| formula | symmetry | functional | Bader partial charge averaged over La sites [e] | Bader partial charge averaged over Co sites [e] | Bader partial charge averaged over In sites [e] | Bader partial charge averaged over O sites [e] |
|---|---|---|---|---|---|---|
| La2CoInO6 | P2_1/c | r2SCAN+U | 2.15 | 1.52 | 1.93 | -1.29 |